According to r2SCAN molecular dynamics, a knocked-on selenium atom in tungsten diselenide (WSe2) (polytype 2H, knock-on atom with 3 bonds to W, 150-atom box at 0 K, r2SCAN+rVV10 cell parameters, knock-on direction roughly 3° from [000-1] and 128° away from heading toward a bonded neighbor, W atom 4.9 Å ahead lying 0.2 Å off the launch axis, initial kinetic energy 46.9 eV, one simulation) has a PE at 696.85 fs, referenced to the perfect lattice of 19.41 eV, a PE at 1039.26 fs, referenced to the perfect lattice of 19.76 eV and a PE at 1562.83 fs, referenced to the perfect lattice of 15.26 eV.

At the r²SCAN level, a knocked-on boron atom in boron nitride (BN) (h-BN structure, bonded to 3 N, 192-atom cell, 0 K, r2SCAN+rVV10 lattice parameters, PKA direction [-0.54 -0.46 1 0.4] in four-index notation, 43° off-bond, 0.8 Å impact parameter on the B atom 5.0 Å ahead, individual trajectory, recoil energy 32.6 eV) (remark: not checked against measurements) shows a maximum potential energy along the trajectory relative to the perfect crystal of 26.41 eV.